## InGa₂Al₃As₆ (Cm), (010) surface, 6.1 Å film
PET-OMAD-S (machine-learned potential) results
surface energy: 0.71 J/m2

## Cu₃TaSe₂S₂ (Cmm2)
PBEsol results
formation energy: -0.56 eV/atom

## Ga₅PAs₄ (Cm)
PBEsol results
calculated widest gap near the Fermi level: 0.651 eV
calculated gap between filled and empty levels: 0.651 eV
lab value: GaP0.2As0.8 (alloy, F-43m): band gap = 1.65 eV (300 K, direct, electroreflectance)

## Al₂CO (R3m)
PBEsol results
volume: 11.4 Å³/atom

## ZnCdO2 (P-4m2)
PBE results
volume: 14.5 Å³/atom

## BaSrCuO3 (Imm2)
SevenNet-l3i5 (machine-learned potential) results
volume: 16.3 Å³/atom

## HfPtS₂Te₂ (Pm), two-dimensional (2D) nanosheet, 1 layer
PBE+D3(BJ) results
cleavage energy: 0.53 J/m2

## CuAl₄ (Immm), (010) surface, 7.7 Å film
PET-MAD-S 1.6 (machine-learned potential) results
surface energy: 1.25 J/m2

## Bi2Te3 (R-3m), sheet, 2 layers
r2SCAN+D4 results
electron affinity: 4.39 eV
lab value: Bi2Te3 (R-3m): electron affinity = 5.2 eV

## rock salt MgO, (110) surface, 6.0 Å film
PBEsol results
ionization potential: 4.75 eV
lab value: MgO (Fm-3m): ionisation energy = 6.7 eV (MIES)

## hexagonal Li₃P, (11-20) surface, 8.5 Å film
PBE results
calculated band gap: 0.92 eV

## SnSi₅C₆ (R3), neutral silicon vacancy (V_Si) (site 3 of 3), 24-atom cell, from the pure elements
PBE results
formation energy: 7.61 eV

## orthorhombic IrSi, (100) surface, 16.7 Å film
r2SCAN+SOC results
remark: doubtful: it includes the strain energy of another functional's geometry
surface energy: 2.72 J/m2

## VCo₂Al (Fm-3m), (110) surface, 6.0 Å film
WC results
density of states within about 0.2 eV of the Fermi level: 0.961 states/eV per atom
spin polarisation near the Fermi level: 1.90 %
largest spin moment on one atom: 0.224 μB

## SnGeSc2In2Se8 (C222)
r²SCAN results
calculated band gap: 0.00 eV

## MgRuSn₄ (I4/mcm)
r²SCAN results
remark: doubtful
density of states within about 0.4 eV of the Fermi level: 0.182 states/eV per atom